{"compound": "tilasite (CaMgAsO₄F)", "method": "r2SCAN", "formation energy [eV/atom]": -2.73}
{"compound": "Mn₂Zr₃Si₃", "space_group": "Cmcm", "method": "r2SCAN", "formation energy [eV/atom]": -0.78}
{"compound": "NbNI", "space_group": "P4/nmm", "method": "r2SCAN+rVV10", "formation energy [eV/atom]": -0.81}
{"compound": "Ir₃Fe₂Mn", "space_group": "P3̄m1", "method": "r2SCAN", "formation energy [eV/atom]": -0.25}